Computed values

Ag2 Au1 in #164, In at the Ag position, doped with 12.5% indium | GGA-PBE | density of states N(E) averaged over approximately EF ± 0.4 eV 0.268 states/eV per atom
Ag3Cu3Sn2 in Pm, Cd substituting for Ag (site 1 of 3), 16.7% Cd | GGA-PBEsol | density of states N(E) averaged over approximately EF ± 0.4 eV 0.248 states/eV per atom
As1 Ga2 In2 N3 in #8 | GFN1-xTB (tight binding) | volume 17.0 Å³ per atom
Ge4 S1 Sn1 Te4 in #8, neutral Te monovacancy (site 1 of 4), 30-atom simulation cell, with respect to the elemental phases | r²SCAN (remark: doubtful: it includes the strain energy of another functional's geometry) | formation energy 1.83 eV
Au3 La1 (0001) surface in #194, slab thickness = 7.1 Å | GGA-PBEsol | workfunction 3.74 eV
ordered AlAs₀.₅Sb₀.₅ (11-20) surface in #160, slab thickness = 10.4 Å | GGA-PBEsol | calculated lowest direct bandgap 0.965 eV
NiAs-type VP in P63/mmc | r²SCAN (remark: doubtful: it includes the strain energy of another functional's geometry) | heat of formation -0.88 eV per atom; vs lab value: formation enthalpy -255.2 kJ/mol (298 K)
Pt1 Sb2 in #164 | PBE+D3(BJ)-ATM+SOC | calculated energy gap 0.00 eV; vs lab value: Pt1 Sb2 (Pa-3): band gap 0.11 eV (single crystal, thermal gap, resistivity)
ordered MgAl₀.₅In₀.₅ in #10, neutral Al monovacancy, 32-atom simulation cell, with respect to the elemental phases | GGA-PBEsol | formation energy 0.53 eV
B1 ZnO (110) surface, slab thickness = 15.1 Å | GGA-PBEsol | conduction band minimum below the vacuum level 5.12 eV; vs lab value: ZnO (wurtzite, P63mc): electron affinity 4.35 eV
Ba1 O4 Ru1 Sr1 (100) surface in #107, slab thickness = 9.7 Å | GGA-PBEsol | E_surf 1.10 J m-2
elpasolite Rb₂NaCoF₆ (110) surface, slab thickness = 6.1 Å | rSCAN (remark: doubtful: it includes the strain energy of another functional's geometry) | E_surf 0.38 J m-2
Hf3Zr2C2N3 in R3m | MACE-MPA-0 (machine-learned potential) | modulus of rigidity (Hill average) 167.7 GPa | aggregate Young's modulus Y (VRH) 417.7 GPa | elastic stiffness coefficient c11 492.0 GPa | elastic stiffness coefficient c12 157.6 GPa | elastic stiffness coefficient c13 171.8 GPa | elastic stiffness coefficient c33 472.8 GPa
Al1 Ga1 Ti1 in #109 | GGA-PBEsol | a 3.911 Å | lattice parameter c 24.13 Å
trirutile CoTa₂O₆ | HSE06 | highest spin magnetic moment among all atomic sites 2.728 μB
In1 Sb1, (110) film, thickness ≈ 9 Å | HSE06@PBE | calculated lowest direct bandgap 1.151 eV
NaAg2 in Fd-3m, neutral H interstitial, 24-atom cell, Ag-rich | GGA-PBE | formation energy 0.53 eV
Mo1 Nb1 S2 Se2 in #187, P at the Se position, on 1 of 8 sublattice sites | rev-vdW-DF2 | density of states N(E) averaged over approximately EF ± 0.4 eV 0.410 states/eV per atom
Sb2 Se3 in #62, sheet, 4 layers thick | PBE+D3(BJ) | cleaving energy 0.55 J m-2
As2 Ga1 In4 Sb3 (010) surface in #8, slab thickness = 4.4 Å | PBEsol+D3 | calculated energy gap 1.33 eV
Al5 As6 Ga1 in #156, Si at the Al position (site 4 of 5), doped with 20% silicon | revPBE | calculated electronic gap between occupied and empty levels 0.000 eV
Nb1 O4 Y1 in #13 | GGA-PBE | lowest optical phonon frequency at Γ (imaginary shown as negative) 128.5 cm^-1
Ba2 Nb1 O6 Sn1 in #123 | GGA-PBE (remark: doubtful) | density of states N(E) averaged over approximately EF ± 0.4 eV 0.154 states/eV per atom
Mo7 N8 Ti1 in #156, P at the N position (site 2 of 4), on 1 of 16 sublattice sites | GGA-PBEsol | density of states N(E) averaged over approximately EF ± 0.4 eV 0.436 states/eV per atom
Na2CuInP2, (001) film, about 7 Å thick, with Li for the outermost Na | r2SCAN+D3(BJ) | conduction band minimum below the vacuum level 2.55 eV
As1 Ga1 In1 N1 (11-20) surface in #156, slab thickness = 3.8 Å | GGA-PBEsol | conduction band minimum below the vacuum level 3.59 eV
ordered Sc₀.₅Al₀.₅N (110) surface in #123, slab thickness = 4.3 Å | HSEsol | conduction band minimum below the vacuum level 2.19 eV
Hf1 S1 Se1 in #8, Sb at the Se position (site 1 of 2), doped with 11.1% antimony | PBE+D3(BJ) (remark: doubtful) | M_tot per cell 0.481 μB | highest spin magnetic moment among all atomic sites 0.088 μB
Ge2Si in Imma, (100) surface, 5.9 Å film, hydrogen-capped | HSE06@PBE | conduction band minimum below the vacuum level 2.81 eV
Co1 Fe2 Ni1 (110) surface in #123, slab thickness = 7.2 Å | MACE-MPA-0 (machine-learned potential) | E_surf 2.41 J m-2
Ge1 O2, (001) film, thickness ≈ 9 Å | optB88-vdW | ionization potential 7.28 eV
Fe3 Pt1, (111) film, ~8 Å thick, outermost Pt replaced by Ni | r²SCAN | net magnetic moment μ 2.34 μB/atom